Computed values

compound & case & method & remark & binding energy (positive if bound) relative to a free OH radical (charge +1 before and after) [eV] \\
\hline
Ga dangling bond with three N back-bonds and added OH near the SiO$_{2}$ interface on the polar faces of Al$_{0.25}$Ga$_{0.75}$N & 0.6 Å into Al$_{0.25}$Ga$_{0.75}$N from its metal-face (0001) plane, which forms interface 1 with SiO$_{2}$ & DFT-r2SCAN & one site in one model; the site was built around H, so may be tight; a lower structure may be missing; not checked against measurements & 1.77 \\